Task: estimate the PET-OMAD-S (machine-learned potential) result for Li2TlAlSe4 (space group I-4) (-2% biaxial strain in the (001) plane).
Answer: strain energy per atom 2.228 meV/atom and average of the two in-plane principal stresses (tension taken as positive) -0.756 GPa

Q: What does PET-OMat-S (machine-learned potential) give for MgZn2S2Se (space group P3m1) (-0.5% biaxial strain in the (0001) plane)?
A: The strain energy per atom is 0.412 meV/atom and the average of the two in-plane principal stresses (tension taken as positive) is -0.600 GPa.